* GePb8C (R3m): HSE12 density of states within about 0.2 eV of the Fermi level 0.246 states/eV per atom
* Ba2Mg4P2SbAs (I4mm): SevenNet-l3i5 (machine-learned potential) formation energy -0.8 eV per atom
* Zr6CuSn (Pm-3): HSE06 volume 21 Å³ per atom
* In2Ga3As3Sb2 (R3m): PET-OMat-S (machine-learned potential) shear modulus (Hill average) 24.69 GPa, Young's modulus (Hill average) 62.80 GPa, elastic constant C11 79.26 GPa, elastic constant C12 28.65 GPa, elastic constant C13 25.82 GPa, elastic constant C33 94.21 GPa
* Ga5P3As2 (Imm2): optB88-vdW hole mass (harmonic mean over directions) 0.135 m_e
* InB4As5 (Imm2): LDA (remark: doubtful: it includes the strain energy of another functional's geometry) formation energy 0.1 eV per atom
* BiIn2SbTe6 (Pm): r²SCAN+rVV10 calculated band gap 0.2 eV
* InAlN2 (P3m1), at 6 GPa: r2SCAN volume 13 Å³ per atom
* Ga3AlPAs3 (Pmm2), -3% biaxial strain in the (001) plane: r2SCAN volume 21 Å³ per atom
* BaPdO3 (P63mc): MS1 electron effective mass 1.68 electron masses
* Ca2CuNiGe2 (P-4m2): PET-OMat-S (machine-learned potential) volume 20 Å³ per atom
* In2AsN (P4/mmm): LAK (remark: doubtful: the cell and its end members may not have kept one structure) energy of mixing from InN and InAs in the Fm-3m structure 454.9 meV/atom